Calculated properties

β-Si3N4(0001) surface with 6.0 Cl atoms and 6.0 NH groups per nm², etch step (*N)2(*NH)SiCl + HCl(g) → (*N)(*NH)SiCl2 + *NH (HCl breaking the Si-N back bond (to *N)), 1.50 nm² cell by HSE06-D3(BJ)//r²SCAN+rVV10 with a ωB97M-V cluster correction (remark: not checked against measurements; the product is barely a minimum) -> reaction energy ΔE_r (product relative to isolated reactants) 2.59 eV
halite-structure MgO with 2 Sc at Mg sites plus 1 Mg vacancy, 16 formula units per cell, lowest arrangement found, stress-free, space group Fmm2, pseudocubic axes a ≤ b ≤ c by PBEsol on r²SCAN+rVV10 geometries (remark: this method missed its lab check) -> ε_∞ along a 3.43, optical dielectric constant along the b axis 3.43, optical dielectric constant along the c axis 3.43
Hf0.5Zr0.5O2 (orthorhombic, (100) orientation) on SiO2 (amorphous), Hf atom (bonded to 6 O at 1.92 to 2.71 Å and 1 Si at 2.60 Å; 2.2 Å from the defect's centre; 1.2 Å into the orthorhombic Hf0.5Zr0.5O2 from the interface) at an O vacancy (charge -2; 0.4 Å into the orthorhombic Hf0.5Zr0.5O2 from the interface) in a stack by HSE06 ΔSCF (remark: atoms' shifts narrowly missed their lab check; one small model of the interface; the alloy is an ordered stand-in; the frozen core made Hf's shifts 21% too large in test molecules) -> Hf 4f core-level shift relative to the same atom in the defect-free structure -1.68 eV
isolated V adatom on the bare InP(110) surface by r²SCAN+rVV10 (remark: this method missed its lab check on metal adatoms; the adatom is metastable, as it's lower once it enters or rearranges the surface; it lies within the top layers, so is no ordinary adatom; functionals disagree on its spin) -> adatom adsorption energy, E_ads = E(slab+atom) − E(slab) − E(atom) -3.260 eV
alpha-quartz GeO2 (#152), N_O–Al_Ge center, charge 0, spin 1, about C1 symmetry, nucleus: Ge with 3 O at 1.73 Å and 1 N at 1.88 Å, 1.88 Å from the atom with the most spin by DD-PBE0 on HSE06 geometries (remark: the isotropic part lacks core polarization) -> isotropic hyperfine coupling A_iso of the ⁷³Ge nucleus 14.8 MHz, uniaxial part (A∥ − A_iso)/2 of the Ge-73 hyperfine tensor 0.55 MHz
an extra In atom in amorphous Zr2Al2O7, charge +1, Fermi level at mid-gap, mean over cells' lowest sites by r²SCAN+rVV10 on r²SCAN geometries (remark: not checked against measurements; a learned potential made the glass) -> solution energy with respect to elemental bulk In 0.99 eV, solution energy (atomic In reference) -1.66 eV
α-cristobalite SiO2(101) with 4.9 single silanols per nm², reaction Ga-O-H* + AlMe3 → Ga-O-AlMe2* + CH4 (next cycle's ligand exchange; following O-H* + GaMe3 → O-GaMe2* + CH4 and then O-GaMe2* + H2O → O-GaMe(OH)* + CH4 and then O-GaMe(OH)* + H2O → O-Ga(OH)2* + CH4; the grafted Ga is bonded to one O and one OH of the surface), 1.63 nm² cell by r²SCAN+rVV10 (remark: the starting surface has a lower form) -> calculated gap between the highest occupied and lowest unoccupied levels of the unreacted thin slab (surface states included) 6.05 eV, calculated gap between the highest occupied and lowest unoccupied levels of the thin slab at the transition state (surface states included) 5.07 eV, calculated energy gap of the reacted thin slab including surface states once any gaseous product has left 4.79 eV
(111) CaF2, ligand transfer F* + SiCl2(CH3)2 → Cl* + SiFCl(CH3)2, which hands Cl to a top Ca atom (originally bonded to 7 F), 1.52 nm² cell by ωB97M-V//r²SCAN+rVV10 (remark: r2SCAN+rVV10 missed its lab check on barriers; a lower path may exist) -> reaction barrier with respect to the adsorbed reactant 0.52 eV, TS energy relative to separated reactants 0.05 eV, reverse barrier height referenced to the adsorbed products 1.25 eV, max_(i<j) (E_j − E_i) along the reaction path, including desorption 0.54 eV
gaseous W(CO)4(NCMe), name: (acetonitrile)tetracarbonyltungsten by binary-encounter-Bethe (BEB) theory on Hartree-Fock orbitals with an ωB97M-V threshold (remark: not checked against measurements) -> maximum total electron-impact ionization cross section 20.9 Å², electron ionization (EI) cross-section peak energy 86 eV
loss of one H atom from adsorbed H2O2 to the Ir(111) surface, leaving OOH* and H*, at a chlorine precoverage of 7.8 atoms per nm², 1.03 nm² cell by RPBE//rev-vdW-DF2 (remark: the layer rearranges into a higher form than its reference, and a lower one may exist; the search may have missed a lower arrangement of the layer; a reactant or product has no intact minimum; the reactant is unbound in this method, so this means little) -> forward barrier E_a,fwd, referenced to the adsorbed reactant 1.07 eV
atomic H adsorbed on Al-terminated θ-CuAl2(001) precovered with 1.1 iPr-amd per nm², 1.83 nm² cell, iPr-amd: N,N'-diisopropylacetamidinate by rev-vdW-DF2 (remark: this method missed its lab check on clean surfaces; the clean surface's cell may differ in width) -> ΔΔE_ads vs. clean surface (positive = weaker binding) -0.10 eV
bare Al(111), Si atom (bonded to 2 H and 2 I, and to Al of the surface) of intact adsorbed SiH2I2, coverage 0.91 per nm² by PBEsol ΔSCF on r²SCAN+rVV10 geometries (remark: not checked against measurements) -> vacuum-referenced Si 2p3/2 binding-energy shift (work function of the adsorbate-free surface added) vs. gas-phase SiH2I2 (Si bonded to 2 H and 2 I) -3.82 eV